DFT results

At the DFT (LDA) level, KCdI2Br (P4/mmm) (remark: without LO-TO splitting) shows a highest Γ-point phonon frequency of 176 cm⁻¹.